Crystal  Space group  Case  Theory  Remark  Result
decomposition of surface-bound SiH(CH3)3 to surface-bound Si(CH3)3 and H on Mo(110) with 7.1 coadsorbed CH3 per nm²  -  slab area 1.12 × 10⁻¹⁴ cm² per cell  RPBE//rev-vdW-DF2  any barrier to entering the layer is left out  apparent activation energy relative to the gas-phase reactant 1.72 eV
antiferrodistortive strontium titanate  -  Pd substitutional on Ti (Pd_Ti), charge -1, spin 1/2, about C1 symmetry, nucleus: O with 1 Ti at 1.94 Å, 1 Pd at 1.99 Å and 4 Sr at 2.62 to 2.89 Å, 1.99 Å from the atom with the most spin  HSE06  some of the distortion may be the host's own  p contribution to the site's PAW-sphere spin magnetisation 0.009 electrons
wurtzite AlN  P63mc  Pd on Al's site, charge -2, spin 1/2, about Cs symmetry, nucleus: Al with 4 N at 1.81 to 1.91 Å, 3.2 Å from the atom with the most spin  DD-PBE0 on HSE06 geometries  the isotropic part lacks core polarization  ²⁷Al isotropic hyperfine coupling constant 2.89 MHz; b(²⁷Al) = (A_∥ − A_iso)/2 0.49 MHz
Ru(0001) (clean)  -  band of the symmetric Ru-C stretch of CH3 bonded to three Ru (one mode per cell) at the reacting site after the step NMe2* → NMe* + CH3* (earlier: NMe2 is adsorbed alone), computational cell 1.0 nm² in area  r2SCAN+rVV10  not checked against measurements; the product may have lower forms  surface-normal component of the infrared intensity per cell 0.3 km/mol
SiHCl3 adsorbate on the Si-terminated (011) surface of IrSi (axis setting b < a < c) precovered with 7.6 Si atoms per nm²  -  slab area 1.57 × 10⁻¹⁴ cm² per cell  RPBE//rev-vdW-DF2  the same calculation in rev-vdW-DF2 missed its lab check on clean surfaces  adsorbate binding energy (negative = attractive) 0.27 eV; change in adsorbate binding energy from the clean surface (positive = weakened, negative = strengthened) 0.02 eV
first intermediate in the aqueous cleavage of the Si-C bond of SiF3-CH2NH2 (a cluster model of a low-k film, as made or after a plasma) by F⁻  -  3 further explicit waters, etchant at 1 mol/L, associative path; at this point: adduct  ωB97M-V/SMD//B3LYP-D4  -  WBI(Si–C_leaving) 0.71; IAO atomic charge at the Si centre 1.92 e; IAO charge q(C) of the leaving atom -0.60 e; Wiberg bond order (WBO) of the new silicon–oxygen bond 0.70
bond scission of adsorbed CH2CH(O)CCH that gives CHCCH(CH)O* and H* on iridium (100)  -  -  harmonic transition-state theory on RPBE//rev-vdW-DF2  -  log10(k_1/s⁻¹), forward step, T = 200 °C 9.2; log10(k_1/s⁻¹), forward step, T = 300 °C 9.9; log10(k_1/s⁻¹), forward step, T = 400 °C 10.4; common logarithm of the rate constant of the back reaction in s⁻¹ per site, at 300 °C and unit coverages 7.5
tetragonal (P42/nmc) ZrO2 with Si on 3.12% of the cation sites and Ce on 3.12% of the cation sites  -  stress-free, one quasi-random Zr30SiCeO64 cell  HSE06  not checked against measurements  calculated electronic band gap (counting any defect levels) 4.28 eV
amorphous Ga-Zn oxide (Ga:Zn = 1:5)  -  Zn atom (bonded to 4 O; 3.95 Å from the defect) at interstitial H (charge -1; as a hydroxyl; nearest metals Zn at 2.2 Å, Zn at 2.3 Å, Zn at 2.3 Å, Zn at 2.4 Å and Zn at 2.5 Å)  r²SCAN  not checked against measurements; a learned potential made the glass; it may ionize in a larger cell; metals trap two of the electrons, and in HSE06 such forms are almost never as stable as charge +1; without the cell's charged background, about 0.2 eV higher per unit of positive charge; with the core hole its sign may differ  initial-state chemical shift of the Zn 1s binding energy from its mean in the defect-free film 0.09 eV; initial-state Zn 1s core-level binding energy shift relative to the same atom in the defect-free structure 0.06 eV
the gas-phase dissociation Mg(NH2)(NHtBu) → Mg(NH2) + NHtBu  -  -  CCSD(T)//ωB97X-D3(BJ)  not checked against measurements  dissociation energy at 0 K 3.42 eV
HZO (HfZrO4)  Pc, #7  Ga-N pair (Ga_Hf–N_O), polar orthorhombic phase, Hf and Zr in alternate (001) planes, charge +3, spin 1/2, on the O site with 1 Hf and 2 Zr at a mean 2.11 Å, about C1 symmetry, nucleus: Hf with 7 O at 2.09 to 2.27 Å, 2.98 Å from the atom with the most spin  HSE06  the isotropic part lacks core polarization  ¹⁷⁷Hf Fermi contact hyperfine interaction 20.0 MHz; axial part (A∥ − A_iso)/2 of the ¹⁷⁷Hf hyperfine tensor 1.82 MHz
zinc-blende SiGe  -  B-vacancy pair (B_Si–V_Si), ordered alloy, total magnetic moment 2 μB for q = -1 and 1 μB for q = -2  HISS  the spin is unsure; the pair isn't bound at some charges; such values missed their lab check  vertical PL energy, conduction band electron captured by the defect at q = -1 0.15 eV; vertical absorption energy for exciting an electron from the defect at charge -2 to the conduction band 0.43 eV; vertical emission energy for radiative capture of a hole by the defect in charge state -2 0.92 eV; vertical photoionization energy for hole emission from charge state -1 1.20 eV
hydrogen-terminated InN(0001) surface  -  reaction GaCl(g) + H* → GaHCl* (insertion in a surface bond) at a surface In atom, H coverage of 3/4 monolayer, surface supercell of 1.30 nm²  RPBE//r2SCAN+rVV10  not checked against measurements  transition-state energy relative to the adsorbed state 1.15 eV; E_TS − E(separated reactants) 0.20 eV; reverse barrier 1.13 eV
quartz (silica)  P3221, #154  P-H pair (P_Si–H_i), μ_tot(q = +1) = 1 μB, μ_tot(q = 0) = 0 μB, q = 0 in a metastable atomic configuration  r2SCAN + one-dimensional multiphonon theory with HSE06 coupling  it has rearranged away from the named sites; one charge is never the lowest (negative U); one vibration describes it poorly; depends on where the coupling is taken; such values missed their lab check badly, and real capture can be far faster  direct non-radiative multiphonon capture cross-section for holes at room temperature, defect initially in charge state 0 6.1e-16 cm²
the reaction 5 Ti(C6H6)2(g) + 3 SiH3N(CH3)2(g) → Ti5Si3(s) + 10 C6H6(g) + 3 CH3NCH2(g) + 6 H2(g)  -  -  optB88-vdW//rev-vdW-DF2  this method missed its lab check, putting depositions too far uphill  electronic energy of reaction -1.66 eV; reaction free energy ΔG(T = 200 °C, p_i = 1 bar for each gas) -8.97 eV; reaction free energy ΔG(T = 300 °C, p_i = 1 bar for each gas) -10.37 eV; reaction free energy ΔG(T = 400 °C, p_i = 1 bar for each gas) -11.76 eV
beta-silicon nitride  -  Al-C pair (Al_Si–C_Si), net spin moment: 1 μB for charge -2, 0 μB for charge -3  r²SCAN  the pair isn't bound at some charges; such values missed their lab check  relaxation energy in charge state -2, from the equilibrium geometry of charge state -3 1.88 eV; electron–phonon coupling strength (Huang–Rhys factor) in charge state -2, from the geometry of charge state -3 36; energy of the effective phonon mode at charge -2, 1D configuration coordinate for the -2/-3 transition 48 meV; relaxation energy in charge state -3, from the equilibrium geometry of charge state -2 1.76 eV; electron–phonon coupling strength (Huang–Rhys factor) in charge state -3, from the geometry of charge state -2 21; energy of the effective phonon mode at charge -3, 1D configuration coordinate for the -2/-3 transition 81 meV